formula  symmetry  functional  remark  ΔE_f [eV atom⁻¹]  experiment
InGa4Al2N7  R3m, #160  DFT-LDA  doubtful: it includes the strain energy of another functional's geometry  -1.11  -
InNbPt2  P4/mmm  DFT-LDA  doubtful: it includes the strain energy of another functional's geometry  -0.51  -
Al4Se3S  P3m1  r2SCAN+rVV10  doubtful: it includes the strain energy of another functional's geometry  -0.87  -
Pt2Si  I4/mmm, #139  vdW-DF-cx  -  -0.65  formation enthalpy -213 kJ/mol, or -0.737 eV/atom (298 K)
SrCdCu2As2  P-3m1, #164  PET-MAD-S 1.6 (machine-learned potential)  -  -0.48  -
Ta5Sb  P2/m, #10  DFT (PBEsol)  -  -0.05  -
IrCo4Ni3  P3m1, #156  r2SCAN+rVV10  -  0.05  -
C6H8P2O4  P21/c, #14  r2SCAN+D4  -  -0.38  -
CsCl-type LaAs  -  RPA@r2SCAN  -  -1.22  LaAs (NaCl structure, Fm-3m): formation enthalpy -73 kcal/mol, or -1.58 eV/atom
Ti2VAu  Ama2, #40  PBEsol+SOC  doubtful: it includes the strain energy of another functional's geometry  -0.34  -
TiMo3Se6Te2  Imm2, #44  rev-vdW-DF2  -  -0.63  -
PbZn2Se2Te  Immm, #71  DFT (PBEsol)  -  -0.30  -
Ti2Cu6B  Fm-3m, #225  BEEF-vdW  -  0.16  -
SrCaV2O7  C2  HSE06 hybrid DFT  -  -2.88  -
Cu3In2Ag  Amm2, #38  PET-OMAD-S (machine-learned potential)  -  0.05  -
NiPtIn3  P2/m, #10  PET-OMat-S (machine-learned potential)  -  -0.30  -
MoCo2  I41/amd, #141  SOGGA  doubtful: it includes the strain energy of another functional's geometry  0.02  -
Re8Ge  I4/mmm, #139  SevenNet-0 (machine-learned potential)  -  0.11  -
AuGa2PSe2  I-4m2, #119  MS2  doubtful: it includes the strain energy of another functional's geometry  -0.28  -
IrCo2PdGa4  R-3m, #166  DFT (PBEsol)  -  -0.36  -
PbWS2Se2  C2/m, #12  r2SCAN meta-GGA  doubtful: it includes the strain energy of another functional's geometry  -0.35  -
Zn3STe2  C222, #21  PBEsol+D3(BJ)  doubtful: it includes the strain energy of another functional's geometry  -0.33  -
WAu7  Fm-3m  PET-OMat-S (machine-learned potential)  -  0.33  -
CaPbTe2  P4/mmm, #123  RPA@r2SCAN  -  -1.16  -